First-principles data

formula  system  method  remark  Ti 2p3/2 core-level binding energy (CLBE, from the surface's pre-adsorption vacuum level, aligned to one measured peak) [eV]
OH-terminated anatase TiO₂(001) (4.7 terminal OH nm⁻²)  surface Ti atom (bonded to 6 O; 1.5 Å below the adsorbate-free surface's top heavy atom) beside the adsorbed product of the step O-H* + TiCl4 → O-TiCl3* + HCl, adsorption density 0.78 nm⁻²  r²SCAN ΔSCF on r²SCAN+rVV10 geometries  its lab check passed, but had no case like this; the real surface's full reconstruction is left out; its calibration, in a metal, may not carry over; the product may have lower forms; less sure, as electrons probably drifted into a level that the hole pulls down; less sure for a transition metal in a compound  463.46